Calculated properties

| Formula | Case | Method | Remark | Zr 3d5/2 binding energy shift relative to the substrate peak [eV] |
|---|---|---|---|---|
| bare m-ZrO2(-111) surface | surface Zr atom (bonded to 6 O, and to N of the adsorbate; 0.8 Å below the adsorbate-free surface's top heavy atom) beside reacted Ta(NtBu)(NEt2)3 (split into C12H29N3Ta (on O and Zr) and C4H10N (on Zr)), surface concentration Γ = 0.56 nm⁻² | PBEsol ΔSCF on r²SCAN+rVV10 geometries | its lab check passed, but had no case like this; other products may be lower; less sure for a transition metal in a compound | 0.12 |